DFT results

With r2SCAN, we obtain for the (221) facet of CdAg$_{3}$O$_{4}$ (Pm$\bar{3}$n) (remark: perhaps lowered by a distortion) a γ$_{surf}$ of 0.76 J/m2.